Cu2HfSe3 (space group P21/m), sheet, 2 layers by rVV10 => hole conductivity effective mass (directional harmonic mean) 0.558 m_0
Hf₂Zr₂WC₅ (space group R3m), substitutional Nb impurity at the Hf site (site 2 of 2), 1 of 6 replaced by optB88-vdW (remark: doubtful: the cells may differ in a second way, such as a distortion that only some of them made, so their differences needn't come from the stated change) => density of states within about 0.4 eV of the Fermi energy 0.194 states/eV per atom
Cu2Ga2Se3Te (space group C2) by DFT-PBEsol => bulk modulus K 67 GPa
Pb₂CdO₂I₂ (space group C2/m), 2D sheet, layer count 2 by DFT (LDA) => IP 5.81 eV
Ti₆NbMoCo₄ (space group I4/mmm) by MACE-MPA-0 (machine-learned potential) => volume 14.3 A^3/atom
LaAuS₂ (space group Pmma), neutral S self-interstitial, 32-atom supercell by DFT-r2SCAN => greatest distance moved by any host atom 1.028 Å
Ni (space group R-3m), (10-11) surface, 10.5 Å film by HISS (remark: doubtful: the cells may be in different spin or electronic states, so their differences needn't come from the stated change) => density of states within about 0.2 eV of the Fermi energy 0.201 states/eV per atom, spin polarization near EF -2.39 %, max. atomic spin moment ms 1.056 μ_B
TiSi₃C₄ (space group Amm2), neutral Li interstitial, 64-atom cell, μi = μi(pure element) by PET-OMat-S (machine-learned potential) => formation enthalpy -0.23 eV
Au₆Ag₂Ge (010) (space group Cmmm), thickness t = 14.1 Å by DFT-r2SCAN => E_surf 0.98 J m⁻²
CaCuSn (101̄0) (space group P6̄2m), thickness t = 19.1 Å by r²SCAN+D3(BJ) => density of states within about 0.2 eV of the Fermi energy 0.459 states/eV per atom
ordered Cd₀.₆Zn₀.₄Se₀.₈Te₀.₂ (space group Imm2), neutral Te-on-Cd antisite (next to 2 Se and 2 Te), 30-atom cell, μi = μi(pure element) by DFT (LDA) (remark: doubtful: it includes the strain energy of another functional's geometry) => formation enthalpy 2.09 eV
ordered Cd₀.₅Zn₀.₅Se₀.₈₇₅Te₀.₁₂₅ (space group P3m1), neutral Se-site vacancy (site 5 of 7), 48-atom cell, μi = μi(pure element) by DFT-PBEsol => formation enthalpy 3.03 eV
MnAgZn (space group P4/nmm) by DFT-PBEsol => density of states within about 0.4 eV of the Fermi energy 0.595 states/eV per atom
NiV2O6 (space group Amm2), (010) surface, 8.0 Å film by DFT-HSE06 => E_surf 0.51 J m⁻²
ordered SrTa₀.₅Nb₀.₅O₃ (space group P4/mmm), neutral Ta self-interstitial, 30-atom supercell by HSE12s => density of states within about 0.4 eV of the Fermi energy 0.224 states/eV per atom
CaPd₂Sn (101̄0) (space group P6₃/mmc), thickness t = 11.8 Å by DFT-HSE06 (remark: doubtful: it includes the strain energy of another functional's geometry) => E_surf 1.14 J m⁻²
RuCuAl (space group F4̄3m), substitutional Mo impurity at the Ru site, 6.25% Mo doping by DFT-r2SCAN => max. atomic spin moment ms 1.096 μ_B
HfSnS₄ (space group C2/c), 2D sheet, number of layers: 1 by HSE06+D3 => electron affinity 5.41 eV
ordered In₀.₆₂₅Ga₀.₃₇₅Sb (space group P1), substitutional Sn impurity at the Ga site (site 3 of 3), 1 of 6 replaced by DFT (LDA) (remark: doubtful: it includes the strain energy of another functional's geometry) => energy of substitution 0.61 eV
CrMn₂Al (space group P4/mmm) by DFT-PBEsol => magnetic moment 0.21 Bohr magnetons per atom
W₂MoS₆ (space group Cm), 2D sheet, number of layers: 1 by HSE06@PBE => computed Eg^dir 2.215 eV
TiCr₆P₄ (space group P6̄m2) by DFT-r2SCAN => density of states within about 0.4 eV of the Fermi energy 0.969 states/eV per atom, C11 292.6 GPa, C12 293.8 GPa, C13 171.6 GPa, C33 290.7 GPa, C44 104.9 GPa
ordered InAs₀.₂₅Sb₀.₇₅ (010) (space group C2/m), thickness t = 8.3 Å by DFT (LDA) (remark: doubtful: it includes the strain energy of another functional's geometry) => E_surf 0.58 J m⁻²
Hf3TiO8 (space group Immm) by DFT-HSE06 => Debye temperature ΘD from the average sound velocity 533.5 K
Ni₈InSn₂ (001) (space group Immm), thickness t = 10.9 Å by DFT-r2SCAN => ⟨dNN⟩ 2.507 Å, extent of the slab's atomic coordinates along the surface normal 9.184 Å, shortest nearest-neighbor distance 2.480 Å
Cu₂PSe₄ (101) (space group I4̄2m), thickness t = 14.5 Å by MS-B86bl => work function 5.28 eV
YbPd₂Si₂ (space group I4/mmm), neutral Yb-site vacancy, 25-atom cell, μi = μi(pure element) by PET-OMat-S (machine-learned potential) => formation enthalpy 3.76 eV
TaW₂Mo, (010)-oriented film, roughly 11 angstroms thick, using the ordered phase's crystallographic axes, outermost molybdenum atoms replaced by niobium by DFT-r2SCAN => density of states within about 0.2 eV of the Fermi energy 0.636 states/eV per atom
stishovite (SiO₂), (100) facet, thickness t = 6.3 Å by revTPSS => IP 8.76 eV; vs experiment: SiO2 (amorphous): ionisation energy = 9.4 eV
NbVW₂ (space group F4̄3m), substitutional Fe impurity at the W site (next to 4 V and 4 W), 12.5% Fe doping by optB88-vdW => density of states within about 0.4 eV of the Fermi energy 0.726 states/eV per atom
TiSiO4 (space group F-43m), neutral H interstitial, 24-atom cell by DFT-HSE06 => computed maximum gap around the Fermi energy 5.837 eV, computed HOMO-LUMO energy gap ΔEHL 5.837 eV, total spin magnetic moment of the cell 1 μ_B, max. atomic spin moment ms 0.381 μ_B
α-cristobalite BeF₂ (001) (space group P4₁2₁2), thickness t = 9.9 Å by DFT (LDA) (remark: doubtful: it includes the strain energy of another functional's geometry) => E_surf 0.87 J m⁻²